When the reaction CH2NH* → CHNH* + H* on Si-terminated C49-TiSi2(021) (axes a < c < b) is calculated with optB88-vdW//rev-vdW-DF2 (remark: the same calculation in rev-vdW-DF2 missed its lab check; the surface itself rearranges), the activation barrier from the adsorbed reactant is 0.89 eV.
We ran PBE0-D3(BJ)//ωB97X-D3(BJ) on the gas-phase dissociation SnMe2(CF3) → SnMe2 + CF3 (remark: not checked against measurements) and found that its bond dissociation energy at 0 K is 1.66 eV.